DFT results

HSE06 gives Cu<sub>3</sub>Sn in P6<sub>3</sub>/mmc, hexagonal a DOS near E<sub>F</sub> (about ±0.4 eV) of 0.212 states/eV per atom.
LDA predicts that Se incorporated on the Si sublattice in 1T-silicon ditelluride (dopant: Se, 5.56%) (remark: doubtful: the k-mesh, or the interpolation on it, may be too coarse) has a DOS near E<sub>F</sub> (about ±0.4 eV) of 0.440 states/eV per atom.